DFT-r2SCAN gives AcSnO in P4/nmm an average volume per atom of 26 Å3/atom. the study of a defect (r2SCAN, against HSE06's band edges) predicts that interstitial Cu (Cuᵢ) in α-PbO2-type MgF₂ has an energy of formation of the defect with the Fermi energy at the gap centre, in the growth limit that favours it of 3.18 eV and an E_f(Cu_i) at EF = E_VBM + Eg/2 with μ_Cu at its elemental value of 3.18 eV. r2SCAN+rVV10 predicts that CdZnSn2As4 in I-4 has a crystallographic density Dx of 5.61 g/cm3, an energy relative to competing phases of 6 meV atom⁻¹ and an atomisation energy per atom of 2.98 eV/atom. HSE06, as a correction to r2SCAN+rVV10 gives the (101) surface of Rb2TiBr4F2 in I4/mmm (atoms: as cut) a HSE06-calculated ionization energy (IE) of 6.56 eV and a HSE06 electron affinity of 3.85 eV. DFT-r2SCAN predicts that Bi2 Si1 Zn1 in I4̄2d has a crystallographic density Dx of 6.94 g/cm3, an energy relative to competing phases of 193 meV atom⁻¹, an atomisation energy per atom of 2.48 eV/atom and a DOS at the Fermi level of 0.01 per eV per atom. DFT-r2SCAN predicts that Ga1 Ni1 Sm1 in Pnma has an average volume per atom of 18 Å3/atom. DFT-r2SCAN predicts that As2 Cd1 Pd7 in I4/mmm has a crystallographic density Dx of 10.23 g/cm3, an energy relative to competing phases of 13 meV atom⁻¹, an atomisation energy per atom of 3.94 eV/atom and a DOS at the Fermi level of 0.43 per eV per atom. r2SCAN+U predicts that a neutral vacant O site (Va_O) in Mn1 O6 Ti2 Zn1 in R3 has a net magnetic moment of the vacancy supercell relative to the pristine supercell of 0.00 Bohr magnetons.